LaPt9In2 (#166) | r2SCAN | unscreened plasma frequency: 2.87 eV | Fermi velocity v_F (rms): 3.47 ×10⁵ m/s | product of resistivity and mean free path: 22.4 ×10⁻¹⁶ Ω m² | minimum unscreened plasma frequency: 2.49 eV | largest principal value of ω_p: 3.04 eV | product of bulk resistivity and mean free path (ρ_0λ) along the optimal axis: 20.8 ×10⁻¹⁶ Ω m²
Co2Ni8Pt (#12) | r2SCAN | magnetization M: 0.9 μ_B/atom
LaYNi2Ga2 (P-3m1) | r2SCAN | number of electrons in occupied 3d states per Ni atom: 8.8 | centroid of the occupied Ni 3d PDOS (E_F = 0): -1.79 eV | number of electrons in occupied 4s states per Ga atom: 1.2 | centroid of the occupied Ga 4s PDOS (E_F = 0): -6.52 eV | number of electrons in occupied 4p states per Ga atom: 2.4 | centroid of the occupied Ga 4p PDOS (E_F = 0): -2.13 eV
ScCoZn2 (#63) | r2SCAN | Bader partial charge averaged over Sc sites: 1.51 e | Bader partial charge averaged over Co sites: -0.82 e | Bader partial charge averaged over Zn sites: -0.34 e
MgPd4Ag (#12) | r2SCAN | Bader partial charge averaged over Mg sites: 1.61 e | Bader partial charge averaged over Pd sites: -0.38 e | Bader partial charge averaged over Ag sites: -0.09 e
Ca3Pd4Sn4 (#71) | r2SCAN | absorptive part of the interband relative permittivity at 0.5 eV: 51 | absorptive part of the interband relative permittivity at 0.75 eV: 48 | absorptive part of the interband relative permittivity at 1 eV: 34 | absorptive part of the interband relative permittivity at 1.25 eV: 19 | absorptive part of the interband relative permittivity at 1.5 eV: 13 | absorptive part of the interband relative permittivity at 2 eV: 7.5
AuS2Br2 (#2) | r2SCAN+rVV10 | energy separation between the two highest valence bands: 0.24 eV
C4H10K2O12P4Zn2 (#2) | r2SCAN+rVV10 | shear modulus: 21.4 GPa | Young's modulus: 54.2 GPa | negative ratio of transverse to axial strain: 0.27 | volumetric mass density: 2.61 g/cm^3 | bulk modulus under hydrostatic loading: 38.9 GPa | elastic anisotropy (universal index): 0.43
Cs3Cr2Br9 (#194) | r2SCAN+U+rVV10 | Curie–Weiss temperature: -3.8 K
CaCuO2 (#65) | r2SCAN+U | number of electrons in occupied 3d states per Cu atom: 9.3 | Cu 3d-band center vs. VBM (occupied states): -3.97 eV | number of electrons in occupied 2p states per O atom: 5.3 | O 2p-band center vs. VBM (occupied states): -2.61 eV
W5Mo (C2/m) | r2SCAN | unscreened plasma frequency: 7.23 eV | Fermi velocity v_F (rms): 8.90 ×10⁵ m/s | product of resistivity and mean free path: 8.90 ×10⁻¹⁶ Ω m² | minimum unscreened plasma frequency: 7.15 eV | largest principal value of ω_p: 7.32 eV | product of bulk resistivity and mean free path (ρ_0λ) along the optimal axis: 8.57 ×10⁻¹⁶ Ω m²
Ba2InSbP (#11) | r2SCAN+rVV10 (remark: metallic, and in good metals electrons carry most of the heat) | bulk modulus divided by modulus of rigidity: 2.50 | longitudinal wave velocity: 3.04 km s⁻¹ | shear wave velocity: 1.55 km s⁻¹ | Debye-averaged speed of sound: 1.74 km s⁻¹ | Debye temperature T_D: 156 K | κ_ph,min: 0.31 W m-1 K-1